Calculated properties

Within r²SCAN, L21 Co2MnSn is found to have a states at the Fermi level of 0.38 per eV per atom.
CaY2In (#123) was studied in r²SCAN, where its states at the Fermi level equals 0.58 per eV per atom.
Ca3Pt4Al7 (#12) was studied in r²SCAN, where its states at the Fermi level equals 0.36 per eV per atom.
Within r²SCAN, La4Pd3Ge (#25) is found to have a states at the Fermi level of 0.68 per eV per atom.
Within r2SCAN+rVV10, Cs4LiCa3Br12 (#229) is found to have a states at the Fermi level of 0.65 per eV per atom.
YFeNi4 (#65) was studied in r²SCAN, where its states at the Fermi level equals 0.49 per eV per atom.
Within r²SCAN, LaAm5N6 (#12) is found to have a states at the Fermi level of 0.79 per eV per atom.
Within r²SCAN, Rb2YbNb2O7 (#139) is found to have a states at the Fermi level of 0.46 per eV per atom.
Nb12AuGa3 (#47) was studied in r²SCAN, where its states at the Fermi level equals 1.39 per eV per atom.
Hf2Co2Al (#71) was studied in r²SCAN, where its states at the Fermi level equals 0.53 per eV per atom.
TiCu2P2 (P-3m1) was studied in r²SCAN, where its states at the Fermi level equals 0.18 per eV per atom.
Within r²SCAN, LaMnCoGe2 (I-4m2) is found to have a states at the Fermi level of 0.17 per eV per atom.
Ca2Pt3InGa4 (#115) was studied in r²SCAN, where its states at the Fermi level equals 0.44 per eV per atom.
Within r²SCAN, SrPdGe2 (#63) is found to have a states at the Fermi level of 0.44 per eV per atom.
Within r²SCAN, CuIn4 (#123) is found to have a states at the Fermi level of 0.38 per eV per atom.
CoTi3Te6 (R-3) was studied in r²SCAN, where its states at the Fermi level equals 0.49 per eV per atom.
TiTaNbPd (#216) was studied in r²SCAN, where its states at the Fermi level equals 0.48 per eV per atom.
Within r²SCAN, Mg3Zr2In3 (#47) is found to have a states at the Fermi level of 0.37 per eV per atom.
Within r²SCAN, CaY4Rh5 (P4/mmm) is found to have a states at the Fermi level of 0.38 per eV per atom.
Within r²SCAN, La3PtCu2In3 (P-62m) is found to have a states at the Fermi level of 0.65 per eV per atom.
Within r²SCAN, TmCuSn (#194) is found to have a states at the Fermi level of 0.29 per eV per atom.
RhCu3Al4 (P4/mmm) was studied in r²SCAN, where its states at the Fermi level equals 0.33 per eV per atom.
Within r²SCAN, Sc6IrAg5 (#71) is found to have a states at the Fermi level of 0.69 per eV per atom.
SrY2MnN4 (#63) was studied in r²SCAN, where its states at the Fermi level equals 0.11 per eV per atom.